| Formula | Theory | Remark | Result |
|---|---|---|---|
| cubic NaBr (110)/cubic La₂O₃ (110) | r²SCAN+rVV10 with HSE06 band edges | - | valence offset (film less substrate) -0.902 eV; conduction offset (film less substrate) -0.475 eV |
| cubic BaO (100)/tetragonal Sr₂ZnN₂ (001), fit 2 | r²SCAN+rVV10 with HSE06 band edges | - | valence offset (film less substrate) -1.85 eV; conduction offset (film less substrate) -0.249 eV |
| P42/mnm TaO2(100) on Cm ScAl3N4(010) [wurtzite (11-20)] | r²SCAN+rVV10 with HSE06 band edges | this method failed a lab check: a barrier's change between two metals on one substrate | electron barrier 1.66 eV; hole barrier 3.38 eV |
| L21 Co₂FeAl (110) grown on cubic MgAl₂O₄ (110) | r²SCAN+rVV10 | - | shortest distance across 1.88 Å; interface dipole 0.256 eV |
| cubic CdS (110)/cubic NbRuSb (110) | r²SCAN+rVV10 with HSE06 band edges | - | valence offset (film less substrate) -1.54 eV; conduction offset (film less substrate) -0.420 eV |
| cubic LiCl (100)/cubic GaP (110), fit 2 | r²SCAN+rVV10 with HSE06 band edges | - | valence offset (film less substrate) -2.97 eV; conduction offset (film less substrate) 2.71 eV |
| Al0.125Ga0.875N/Al0.6875Ga0.3125N on GaN(10−10) | HSE06 + spin-orbit coupling | - | electron barrier from the first layer into the second 0.570 eV; calculated first layer's gap 3.42 eV; calculated second layer's gap 4.28 eV |
| PdTeSe in bilayer form | r²SCAN+rVV10 | - | normal stiffness 144 GPa/nm; shear stiffness 49.7 GPa/nm; gap between the layers' outermost nuclei 2.39 Å |